Ag substituting for Pd (next to 2 Co, 5 Ni and 5 Pd) in Co2Pd3Ni3 in Cm (1 in 9) was studied in r²SCAN, where its ΔE_sub equals 0.54 eV.
Within PBEsol, RbGaF3 in P-1 is found to have a θ_D from the mean sound velocity of 195.7 K.
Within PBEsol, the Mn_Li defect (3-fold site) in Li2TiTeO6 in R3 (1-in-8 replacement) (remark: doubtful: the moment doesn't fit the electron count, so bands are partly filled on this k-mesh) is found to have a M_tot per cell of 4.889 μ_B and a largest on-site spin moment of 4.023 μ_B.
The (010) surface of Rb2AgCl7 in C2/m (10.3 Å film) was studied in LDA, where its conduction band minimum below the vacuum level equals 6.25 eV.
monoclinic lanthanum oxyorthosilicate was studied in Hartree-Fock, where its computed width of the largest electronic gap close to E_F equals 13.98 eV and its computed E_LUMO − E_HOMO equals 13.98 eV. In experiments on it, the optical gap is 4.94 eV (undoped, indirect Tauc plot, diffuse reflectance).
A (100) thin film of BaPdSn3 (ca. 10 Å thick, outermost palladium exchanged for nickel) was studied in SG4, where its E_vac − E_F equals 3.60 eV.
Within HSE06, ordered In0.4Al0.6P0.4As0.6 in C2 is found to have a computed bandgap of 2.12 eV.
The neutral V_Cu defect (13-fold site) in ScCu5Sn2 in P4/mmm (32-atom cell, chemical potentials of the pure elements) was studied in LDA (remark: doubtful: it includes the strain energy of another functional's geometry), where its ΔE_f equals 0.08 eV.